{"formula": "orthorhombic Ag₃Sn", "sg": "Pmmn", "xc": "DFT-LDA", "density [g/cm³]": 10.48, "states at Fermi level [per eV per atom]": 0.27, "experiment": "density = 9.93 g/cm³ (Cu3Ti type (oP8))"}
{"formula": "orthorhombic Ba₃SbN", "sg": "Imma", "case": "NM calculation", "xc": "r2SCAN meta-GGA", "density [g/cm³]": 5.43, "cohesive energy [eV/atom]": 3.71}